## C on Si's site near the interface of SiO2 on the polar faces of 4H-SiC, 3.2 Å into the 4H-SiC from interface 1, the Si face, (0001), of 4H-SiC against SiO2, at a site bonded to 4 C
hybrid DFT (HSE06) results
remark: one site in one model; one charge is only metastable; this method missed its lab check
E(+1/0) − E_V in terms of the 4H-SiC valence band edge: -0.34 eV
+1/0 transition level below the CBM of 4H-SiC: 3.47 eV
trap energy E_T − E_V for the +1/0 transition, with respect to the a-SiO₂ valence band: 1.79 eV
thermodynamic transition level (+1/0), energy below the conduction band minimum of amorphous SiO₂: 5.68 eV
E(0/-1) − E_V in terms of the 4H-SiC valence band edge: 3.40 eV
0/-1 transition level below the CBM of 4H-SiC: -0.26 eV